DFT results

| compound | system | method | remark | ¹¹⁵In nuclear quadrupole coupling constant (C_Q) [MHz] | η (EFG) |
|---|---|---|---|---|---|
| amorphous InGaZnO₄ | In atom (neighbours O at 2.02, 2.10, 2.16, 2.17 and 2.22 Å; nearest metal Ga at 2.92 Å; 2.42 Å from the defect) at an O vacancy (charge +2; the missing O was bonded to 3 In and 1 Ga; nearest metals Ga at 2.1 Å, In at 2.3 Å, In at 2.4 Å, In at 2.5 Å and Zn at 3.1 Å) | HSE06 on r²SCAN geometries | such values missed their lab check, which had only other elements; a learned potential made the glass; includes a lasting rearrangement of the glass; the sign means little, as η is near 1 | -191 | 0.96 |